Calculated properties

formula	symmetry	system	theory	result
VMo₂TaS₈	Pmm2	strained +4.5% in shear between [010] and [100]	HSE06+D3(BJ)	computed band gap 0.00 eV
Nb4W5	P-3m1	-	rMS-RPBEl	average volume per atom 16.6 Å³ per atom
Hf3TiP4	P3m1	-	r²SCAN+SOC	DOS near EF (about ±0.2 eV) 0.283 states/eV per atom
KRb3Br2Cl2F4	Amm2	-	SG4	hole effective mass mh* harmonically averaged over directions 3.019 mₑ